{"formula": "thoreaulite (SnTa2O6)", "xc": "HSEsol", "formation energy per atom [eV atom⁻¹]": -2.6}
{"formula": "MgBeH4", "sg": "I41/amd, no. 141", "xc": "r2SCAN+rVV10", "formation energy per atom [eV atom⁻¹]": -0.2}
{"formula": "Nb15Si4N21", "sg": "P3m1", "xc": "r²SCAN", "formation energy per atom [eV atom⁻¹]": -1.3}
{"formula": "Ti3WO", "sg": "P4/mmm", "xc": "r²SCAN", "formation energy per atom [eV atom⁻¹]": -1.1}
{"formula": "CoCrWO6", "sg": "P312, no. 149", "xc": "r²SCAN", "formation energy per atom [eV atom⁻¹]": -2.0}
{"formula": "TaV3O10", "sg": "P4/n", "xc": "r2SCAN+rVV10", "formation energy per atom [eV atom⁻¹]": -2.6}
{"formula": "Li2Zn2S3", "sg": "R-3m, no. 166", "xc": "HSE06+D3", "formation energy per atom [eV atom⁻¹]": -1.0}
{"formula": "La2RuN3", "sg": "C2/c, no. 15", "xc": "r2SCAN+rVV10", "formation energy per atom [eV atom⁻¹]": -1.1}
{"formula": "Zr7S8", "sg": "Fm-3m, no. 225", "xc": "r²SCAN", "formation energy per atom [eV atom⁻¹]": -1.7}
{"formula": "Cd4SeS3", "sg": "P-43m, no. 215", "xc": "r²SCAN", "formation energy per atom [eV atom⁻¹]": -0.8}
{"formula": "NOF (nitrosyl fluoride)", "sg": "Pnma, no. 62", "xc": "r2SCAN+rVV10", "formation energy per atom [eV atom⁻¹]": -0.5}
{"formula": "W2RhPt3", "sg": "Cm, no. 8", "xc": "r²SCAN", "formation energy per atom [eV atom⁻¹]": -0.3}
{"formula": "Al3BO6", "sg": "Pnma, no. 62", "xc": "HSE", "formation energy per atom [eV atom⁻¹]": -3.0}
{"formula": "Cs2BrCl5", "sg": "P21/m, no. 11", "xc": "r2SCAN+rVV10", "formation energy per atom [eV atom⁻¹]": -1.3}
{"formula": "CsBaSb", "sg": "P63/mmc, no. 194", "xc": "r²SCAN", "formation energy per atom [eV atom⁻¹]": -1.0}
{"formula": "AgZnPS4", "sg": "I-4, no. 82", "xc": "r2SCAN+rVV10", "formation energy per atom [eV atom⁻¹]": -0.5}
{"formula": "Hf2ZrN2", "sg": "R3m, no. 160", "xc": "r²SCAN", "formation energy per atom [eV atom⁻¹]": -1.6}
{"formula": "SrCuBS4", "sg": "P42/mnm, no. 136", "xc": "r²SCAN", "formation energy per atom [eV atom⁻¹]": -0.9}
{"formula": "V2O", "sg": "P42/mnm, no. 136", "xc": "r²SCAN", "formation energy per atom [eV atom⁻¹]": -1.4, "measured": "V2O (monoclinic): formation enthalpy -458 kJ/mol (298 K)"}
{"formula": "Hf2Zr2C3Cl2", "sg": "P-3m1, no. 164", "xc": "r2SCAN+D4", "formation energy per atom [eV atom⁻¹]": -1.5}
{"formula": "CuSeS", "sg": "P213, no. 198", "xc": "r2SCAN+rVV10", "formation energy per atom [eV atom⁻¹]": -0.2}
{"formula": "Sr2MnTe6", "sg": "Amm2, no. 38", "xc": "r2SCAN+rVV10", "formation energy per atom [eV atom⁻¹]": -1.0}
{"formula": "CsRb2VTe4", "sg": "Pnma", "xc": "r2SCAN+rVV10", "formation energy per atom [eV atom⁻¹]": -1.0}
{"formula": "AuIn4Te2", "sg": "P-3m1, no. 164", "xc": "r2SCAN+rVV10", "formation energy per atom [eV atom⁻¹]": -0.2}
{"formula": "PbHgSe2", "sg": "P3m1, no. 156", "xc": "r2SCAN+rVV10", "formation energy per atom [eV atom⁻¹]": -0.4}
{"formula": "Sn4O3F2", "sg": "R3, no. 146", "xc": "r2SCAN+rVV10", "formation energy per atom [eV atom⁻¹]": -1.6}
{"formula": "Sr3HgHf2Zr2O12", "sg": "R-3, no. 148", "xc": "r²SCAN", "formation energy per atom [eV atom⁻¹]": -3.3}
{"formula": "MgH2 (magnesium dihydride)", "sg": "P-3m1, no. 164", "xc": "r2SCAN+rVV10", "formation energy per atom [eV atom⁻¹]": -0.2, "measured": "MgH2 (P42/mnm): formation enthalpy -76.1 kJ/mol, or -0.263 eV/atom (298 K)"}
{"formula": "ZnCo2Se4", "sg": "Fd-3m", "xc": "r2SCAN+rVV10", "formation energy per atom [eV atom⁻¹]": -0.5}
{"formula": "K2SiS4", "sg": "P-1, no. 2", "xc": "r²SCAN", "formation energy per atom [eV atom⁻¹]": -1.1}
{"formula": "Li4RhAu6Si6", "sg": "Im-3m, no. 229", "xc": "r²SCAN", "formation energy per atom [eV atom⁻¹]": -0.3}
{"formula": "YRhO3", "sg": "Pnma", "xc": "r²SCAN", "formation energy per atom [eV atom⁻¹]": -2.4}